## CaSi2SrZn2 [P-3m1, no. 164], neutral vacancy on the Sr sublattice, 24-atom cell, μi = μi(pure element)
r2SCAN results
defect formation energy: 3.60 eV

## cadmium polonide [F-43m, no. 216], (110) face, 14.2 Å thin film
r2SCAN results
nearest-neighbor distance averaged over all atoms: 2.885 angstrom
extent of the slab's atomic coordinates along the surface normal: 12.44 angstrom
shortest interatomic distance: 2.868 angstrom

## PbZnTe2 [P3m1]
PET-OMAD-S+D3(BJ) (machine-learned potential) results
compression modulus: 32 GPa

## Ag2KO4Rb [Amm2, no. 38]
MACE-MPA-0 (machine-learned potential) results
VRH shear modulus G: 14.33 GPa
aggregate Young's modulus Y (VRH): 37.28 GPa
highest Gamma-point phonon wavenumber of the calculated cell: 528.0 cm⁻¹
excess enthalpy over a mechanical mixture of Cmcm RbAgO2 and Cmcm KAgO2: 1.939 meV atom⁻¹
Poisson's ratio (Voigt–Reuss–Hill average): 0.301
longitudinal wave speed cL in a polycrystal: 3.566 km s⁻¹

## Ba2GeAs2 [P21/c]
HSEsol results
median optical transition energy: 3.617 eV

## Ag5Pt7 [P2/m, no. 10], (100) face, 17.8 Å thin film
HSE12s results
DOS near EF (about ±0.2 eV): 0.517 states/eV per atom

## BiBr4Te2 [P-1, no. 2], two-dimensional (2D) nanosheet, 1 layer thick
rVV10 results
formation energy from the elements: -0.56 eV per atom

## Hf2Se3Te3Ti [P3m1, no. 156], I-for-Te substitution (site 1 of 3), 1/12 substitution
r2SCAN+D3(BJ) results
a-axis length: 3.786 angstrom
lattice parameter c: 19.48 angstrom
mean dopant–neighbour distance over the 3 closest atoms: 2.941 angstrom
change in average atomic volume: -0.068 %

## In5NP4 [R3m, no. 160], (11-20) face, 6.1 Å thin film
HISS results
CBM depth below vacuum: 4.15 eV

## HfNb2TiO8 [Pm], neutral Nb vacancy (site 1 of 2), 24-atom cell
HSEsol results
DOS near EF (about ±0.4 eV): 0.362 states/eV per atom

## CaGePPd2 [Fmm2, no. 42]
BEEF-vdW results
DOS near EF (about ±0.4 eV): 0.464 states/eV per atom

## Co4Sc5Sn [P4/mmm, no. 123], (110) face, 4.3 Å thin film
HSE12s results
total magnetic moment per atom: 0.39 μ_B/atom

## MnAlSi [I4mm], (110) surface, 6.4 Å film
rVV10 results
largest single-site spin moment (m_max): 1.849 Bohr magnetons

## CoPtGe4 [R-3m]
r2SCAN+rVV10 results
DOS near EF (about ±0.4 eV): 0.280 states/eV per atom

## Co3Pt5 [P4/mmm], (110) surface, 5.7 Å film
HSEsol results
remark: doubtful: it includes the strain energy of another functional's geometry
surface energy per unit area: 2.32 J/m^2

## Ba2LaNbO6 [C2/m, no. 12], Bi-for-Nb substitution, 1/4 substitution
HSE06 results
ΔE_sub: 7.19 eV